First-principles data

- lone Cu ad-atom on Mo(211): transition-state theory on RPBE with r²SCAN+rVV10's prefactor (remark: the same calculation in r2SCAN+rVV10 missed its lab check on barriers; the prefactor is assumed, and may be tenfold off) single-path rate of place exchange between adatom and surface atom at 25 °C 2.1e-14 s⁻¹, single-path rate of place exchange between adatom and surface atom at 100 °C 3.6e-09 s⁻¹, single-path rate of place exchange between adatom and surface atom at 250 °C 0.0033 s⁻¹, single-path rate of place exchange between adatom and surface atom at 400 °C 6.8 s⁻¹
- a single Ni adatom on Al(111) under 1.5% of biaxial tension: transition-state theory on PBEsol with r²SCAN+rVV10's prefactor (remark: not checked against measurements; the prefactor is assumed, and may be tenfold off; only a scale, as the barrier is under 3 kT) single-path rate of place exchange between adatom and surface atom at 25 °C 5.8e+11 s⁻¹, single-path rate of place exchange between adatom and surface atom at 100 °C 8.2e+11 s⁻¹, single-path rate of place exchange between adatom and surface atom at 250 °C 1.2e+12 s⁻¹, single-path rate of place exchange between adatom and surface atom at 400 °C 1.5e+12 s⁻¹
- lone Au ad-atom on Ir(110): transition-state theory on r²SCAN+rVV10 with PBEsol's prefactor (remark: this method missed its lab check on barriers; the program warned about an electronic state; the slab's magnetism may be an artefact; the prefactor is assumed, and may be tenfold off) single-path rate of place exchange between adatom and surface atom at 25 °C 5.4e-10 s⁻¹, single-path rate of place exchange between adatom and surface atom at 100 °C 1.1e-05 s⁻¹, single-path rate of place exchange between adatom and surface atom at 250 °C 0.96 s⁻¹, single-path rate of place exchange between adatom and surface atom at 400 °C 520 s⁻¹